crystal & symmetry & case & functional & remark & result \\
\hline
Pt$_9$Zn$_2$In & #123 & neutral platinum monovacancy (site 2 of 4), periodic cell with 24 atoms & HISS & - & DOS within ~0.4 eV of E$_F$ 0.542 states/eV per atom \\
BaSrGa$_6$Al$_2$ & #99 & - & PET-OMat-S (machine-learned potential) & - & cell volume per atom 22.7 A^3/atom \\
D022 TaAl$_3$ & #139 & indium on the tantalum site, 1/9 substitution & LDA & - & DOS within ~0.4 eV of E$_F$ 0.275 states/eV per atom \\
BeCd$_2$SeTe$_2$ & #119 & - & r2SCAN+D3(BJ) & doubtful: it includes the strain energy of another functional's geometry & enthalpy of formation -0.52 eV/atom \\
TaNbRu$_6$ & #139 & - & HSEsol & - & DOS within ~0.4 eV of E$_F$ 0.873 states/eV per atom \\
TaIr & #51 & platinum on the tantalum site (site 2 of 2), 1/12 substitution & r2SCAN+SOC & - & DOS within ~0.4 eV of E$_F$ 0.675 states/eV per atom \\
Y$_4$Ag$_2$ZnAl & #166 & - & rev-vdW-DF2 & - & DOS within ~0.2 eV of E$_F$ 0.958 states/eV per atom \\
In2SeS & P1 & - & r2SCAN+D3(BJ) & - & cell volume per atom 25.4 A^3/atom \\